Simulation summary

Formula & System & Theory & Remark & log10 of the per-bond transition state theory rate in s⁻¹ at 80 °C in 1 M etchant \\
\hline
the aqueous cleavage of the Si-O bond of Si(OSiH3)2(SiH3)-OSiH3 (a cluster model of silicon's native oxide) by HF & 3 further explicit waters, etchant at 1 mol/L, associative path & r²SCAN-D4/SMD//B3LYP-D4 & this method missed its lab check; the change with temperature is unreliable & 3.7 \\